Calculated properties

Formula; Symmetry; System; Theory; Result
delafossite AgFeO2; No. 166; temperature: 300, grain: 50; Boltzmann equation in r2SCAN+U; "mean phonon Γ/ω at 300 K (r2SCAN+U BTE) 1.74 %; wave-like tunneling fraction of the lattice thermal conductivity at 300 K from the Boltzmann transport equation with r2SCAN+U 0.69 %"
Al3O6V; No. 146; temperature: 300, grain: 20; Boltzmann equation in r2SCAN+U; "mean phonon Γ/ω at 300 K (r2SCAN+U BTE) 1.05 %; wave-like tunneling fraction of the lattice thermal conductivity at 300 K from the Boltzmann transport equation with r2SCAN+U 2.85 %"
Cu2O4S; No. 70; temperature: 300; Boltzmann equation in r2SCAN+U; mean phonon Γ/ω at 300 K (r2SCAN+U BTE) 18.13 %
HfNiO3; No. 161; temperature: 300; Boltzmann equation in r2SCAN+U; "mean phonon Γ/ω at 300 K (r2SCAN+U BTE) 1.70 %; wave-like tunneling fraction of the lattice thermal conductivity at 300 K from the Boltzmann transport equation with r2SCAN+U 2.00 %"
FeO4Sb; No. 65; temperature: 300, grain: 20; Boltzmann equation in r2SCAN+U; "mean phonon Γ/ω at 300 K (r2SCAN+U BTE) 0.98 %; wave-like tunneling fraction of the lattice thermal conductivity at 300 K from the Boltzmann transport equation with r2SCAN+U 0.78 %"
inverse spinel Ga2NiO4; No. 74; temperature: 300; Boltzmann equation in r2SCAN+U; "mean phonon Γ/ω at 300 K (r2SCAN+U BTE) 1.00 %; wave-like tunneling fraction of the lattice thermal conductivity at 300 K from the Boltzmann transport equation with r2SCAN+U 1.00 %"
MgNiO2; R-3m; temperature: 300; Boltzmann equation in r2SCAN+U+rVV10; "mean phonon Γ/ω at 300 K (r2SCAN+U BTE) 0.98 %; wave-like tunneling fraction of the lattice thermal conductivity at 300 K from the Boltzmann transport equation with r2SCAN+U 0.88 %"
GaCrTeO6; P42nm; temperature: 300; Boltzmann equation in r2SCAN+U; "mean phonon Γ/ω at 300 K (r2SCAN+U BTE) 0.77 %; wave-like tunneling fraction of the lattice thermal conductivity at 300 K from the Boltzmann transport equation with r2SCAN+U 1.13 %"
MnSnGeO6; P312; temperature: 300; Boltzmann equation in r2SCAN+U; "mean phonon Γ/ω at 300 K (r2SCAN+U BTE) 0.71 %; wave-like tunneling fraction of the lattice thermal conductivity at 300 K from the Boltzmann transport equation with r2SCAN+U 0.64 %"
ZnCrTeO6; P42nm; temperature: 300; Boltzmann equation in r2SCAN+U; "mean phonon Γ/ω at 300 K (r2SCAN+U BTE) 1.92 %; wave-like tunneling fraction of the lattice thermal conductivity at 300 K from the Boltzmann transport equation with r2SCAN+U 6.64 %"
Pt2VO6; C2/m; temperature: 300, grain: 50; Boltzmann equation in r2SCAN+U; mean phonon Γ/ω at 300 K (r2SCAN+U BTE) 1.82 %
CoCr(BO3)2; R-3; temperature: 300; Boltzmann equation in r2SCAN+U; "mean phonon Γ/ω at 300 K (r2SCAN+U BTE) 0.61 %; wave-like tunneling fraction of the lattice thermal conductivity at 300 K from the Boltzmann transport equation with r2SCAN+U 0.64 %"
MnO4Zn3; No. 121; temperature: 300; Boltzmann equation in r2SCAN+U; "mean phonon Γ/ω at 300 K (r2SCAN+U BTE) 0.81 %; wave-like tunneling fraction of the lattice thermal conductivity at 300 K from the Boltzmann transport equation with r2SCAN+U 1.25 %"
O6TaV3; No. 146; temperature: 300, grain: 50; Boltzmann equation in r2SCAN+U; "mean phonon Γ/ω at 300 K (r2SCAN+U BTE) 1.15 %; wave-like tunneling fraction of the lattice thermal conductivity at 300 K from the Boltzmann transport equation with r2SCAN+U 1.48 %"
CuK3O2; No. 92; temperature: 300; Boltzmann equation in r2SCAN+U; mean phonon Γ/ω at 300 K (r2SCAN+U BTE) 25.9 %
Mg4VO5; R-3m; temperature: 300; Boltzmann equation in r2SCAN+U; "mean phonon Γ/ω at 300 K (r2SCAN+U BTE) 0.73 %; wave-like tunneling fraction of the lattice thermal conductivity at 300 K from the Boltzmann transport equation with r2SCAN+U 6.37 %"
Mn4B6O13; I-43m; temperature: 300; Boltzmann equation in r2SCAN+U; mean phonon Γ/ω at 300 K (r2SCAN+U BTE) 1.03 %
SrCuPt2O6; Cmmm; temperature: 300; Boltzmann equation in r2SCAN+U; "mean phonon Γ/ω at 300 K (r2SCAN+U BTE) 0.63 %; wave-like tunneling fraction of the lattice thermal conductivity at 300 K from the Boltzmann transport equation with r2SCAN+U 0.53 %"
Cu4NiO8Rh2Sn; No. 10; temperature: 300; Boltzmann equation in r2SCAN+U; "mean phonon Γ/ω at 300 K (r2SCAN+U BTE) 0.71 %; wave-like tunneling fraction of the lattice thermal conductivity at 300 K from the Boltzmann transport equation with r2SCAN+U 0.89 %"
Mg3VO4; Pm-3m; temperature: 300; Boltzmann equation in r2SCAN+U; "mean phonon Γ/ω at 300 K (r2SCAN+U BTE) 0.68 %; wave-like tunneling fraction of the lattice thermal conductivity at 300 K from the Boltzmann transport equation with r2SCAN+U 1.31 %"
CrLiMgO8P2; No. 8; temperature: 300; Boltzmann equation in r2SCAN+U; "mean phonon Γ/ω at 300 K (r2SCAN+U BTE) 1.93 %; wave-like tunneling fraction of the lattice thermal conductivity at 300 K from the Boltzmann transport equation with r2SCAN+U 4.35 %"
CuOTl; No. 119; temperature: 300; Boltzmann equation in r2SCAN+U; mean phonon Γ/ω at 300 K (r2SCAN+U BTE) 8.09 %
MnAlBO4; Pnma; temperature: 300; Boltzmann equation in r2SCAN+U; "mean phonon Γ/ω at 300 K (r2SCAN+U BTE) 1.56 %; wave-like tunneling fraction of the lattice thermal conductivity at 300 K from the Boltzmann transport equation with r2SCAN+U 5.54 %"
NiO5Pd4; No. 84; temperature: 300; Boltzmann equation in r2SCAN+U; "mean phonon Γ/ω at 300 K (r2SCAN+U BTE) 0.50 %; wave-like tunneling fraction of the lattice thermal conductivity at 300 K from the Boltzmann transport equation with r2SCAN+U 1.00 %"